Calculated properties

When the reaction C3H8(g) → CH(CH3)2* + H* (dissociative adsorption; CH(CH3)2 goes to the Si atom and H to the C atom) at two bonded surface atoms (bare Si and bare C) on otherwise H-saturated 4H-SiC(11-20) (1.07 nm² surface cell) is calculated with r2SCAN+rVV10, the C-Si bond length of the newly formed bond in the product is 1.95 Å and the H-C bond length of the newly formed bond in the product is 1.10 Å.